Calculated properties

In2S [Fmm2, orthorhombic]
functional: GGA-PBEsol
DOS within ~0.2 eV of E_F: 0.316 states/eV per atom
average band velocity magnitude at E_F: 7.199 10⁵ m/s

Zr5Al2B3 [R-3m, rhombohedral]
functional: HSE
DOS within ~0.2 eV of E_F: 0.438 states/eV per atom

SrY4Se5 [R-3m]
functional: GGA-PBEsol
DOS within ~0.2 eV of E_F: 0.387 states/eV per atom

CaCrRh2 [P4/mmm, tetragonal], pressure: 3 GPa
functional: OFR2
DOS within ~0.2 eV of E_F: 0.647 states/eV per atom
average band velocity magnitude at E_F: 3.704 10⁵ m/s
spin polarisation near the Fermi level: 28.76 %
highest spin moment of any atom: 2.148 μB

Gd4BiSbS4 [P4/mmm, tetragonal]
functional: optB86b-vdW+U
DOS within ~0.2 eV of E_F: 0.538 states/eV per atom
spin polarisation near the Fermi level: -6.51 %
highest spin moment of any atom: 6.876 μB

FePt4Ni2Pd [Pm, monoclinic]
functional: GGA-PBEsol
DOS within ~0.2 eV of E_F: 1.163 states/eV per atom
spin polarisation near the Fermi level: -46.42 %
highest spin moment of any atom: 2.947 μB

FePd6Ni [P4/mmm, tetragonal]
functional: TM
DOS within ~0.2 eV of E_F: 1.131 states/eV per atom
spin polarisation near the Fermi level: -49.17 %
highest spin moment of any atom: 3.267 μB

NbMo [Cmmm, orthorhombic]
functional: vdW-DF-cx
DOS within ~0.2 eV of E_F: 0.623 states/eV per atom
average band velocity magnitude at E_F: 7.628 10⁵ m/s

Ag4In3 [I4/mmm], at 10 GPa
functional: SOGGA
remark: doubtful
DOS within ~0.2 eV of E_F: 0.262 states/eV per atom

PtAs [P6_3/mmc, hexagonal]
functional: AM05
DOS within ~0.2 eV of E_F: 0.471 states/eV per atom
average band velocity magnitude at E_F: 6.842 10⁵ m/s
shear modulus (VRH average): 27.46 GPa
Hill Young's modulus E_H: 77.98 GPa
elastic stiffness coefficient c11: 195.3 GPa
elastic stiffness coefficient c12: 141.2 GPa

MnFe2Pt2Ni5 [P4mm, tetragonal], uniaxial [001] strain of -3.6%, laterally clamped
functional: GGA-PBEsol
DOS within ~0.2 eV of E_F: 1.341 states/eV per atom
spin polarisation near the Fermi level: -29.54 %
highest spin moment of any atom: 3.067 μB
strain energy: 13.79 meV atom⁻¹
uniaxial tensile stress (negative in compression): -10.15 GPa

RbCuAlF6 [P312, trigonal]
functional: rSCAN
remark: doubtful: the average over energy may be far from the value at the Fermi level itself, and can even change the other way
DOS within ~0.2 eV of E_F: 0.594 states/eV per atom

HfMnSb [P4/nmm, tetragonal], same cell size and shape as TiMnSb
functional: N12
DOS within ~0.2 eV of E_F: 0.727 states/eV per atom

PdGa6 [P4/mmm, tetragonal]
functional: TPSS
DOS within ~0.2 eV of E_F: 0.334 states/eV per atom

SrHg2Ga2 [P4/nmm, tetragonal]
functional: r²SCAN
remark: doubtful
DOS within ~0.2 eV of E_F: 0.323 states/eV per atom

BaNiPdP4 [I-4m2, tetragonal], uniaxial [100] strain of -0.5%
functional: GGA-PBEsol
DOS within ~0.2 eV of E_F: 0.360 states/eV per atom
strain energy: 0.078 meV atom⁻¹
uniaxial tensile stress (negative in compression): -0.235 GPa

Mg2Be2ZnTe5 [R3m, rhombohedral], pressure: 1 GPa
functional: GGA-PBEsol
DOS within ~0.2 eV of E_F: 0.248 states/eV per atom

Fe5Pt4Ni [Pmmm]
functional: HSE
DOS within ~0.2 eV of E_F: 0.403 states/eV per atom
spin polarisation near the Fermi level: -53.07 %
highest spin moment of any atom: 3.470 μB

TiCoPtCu [Pmmm], at 6 GPa
functional: HSE
DOS within ~0.2 eV of E_F: 0.173 states/eV per atom
average band velocity magnitude at E_F: 4.992 10⁵ m/s

AlSe [Fm-3m, cubic], same cell size and shape as InSe
functional: SCAN+rVV10
DOS within ~0.2 eV of E_F: 0.534 states/eV per atom
average band velocity magnitude at E_F: 7.462 10⁵ m/s

MgCd2Sn2Te5 [R-3m, rhombohedral]
functional: HSE
DOS within ~0.2 eV of E_F: 0.051 states/eV per atom

Hf2InTe4 [P2/m, monoclinic], uniaxial [010] strain of +3%
functional: r²SCAN
DOS within ~0.2 eV of E_F: 0.414 states/eV per atom
strain energy: 5.765 meV atom⁻¹
uniaxial tensile stress (negative in compression): 1.732 GPa

CrS [P6_3/mmc, hexagonal]
functional: r²SCAN+SOC
remark: not the ground state
DOS within ~0.2 eV of E_F: 0.412 states/eV per atom
highest spin moment of any atom: 3.829 μB
maximum magnitude of the site-projected orbital moment: 0.018 μB
experiment: CrS (monoclinic, C2/c): ordered moment 3.4 μB (for Cr, neutron diffraction)

LaCuPb [P6_3mc, hexagonal], biaxial ε_∥ = +0.75%, (10-10) plane
functional: vdW-DF-cx
DOS within ~0.2 eV of E_F: 0.227 states/eV per atom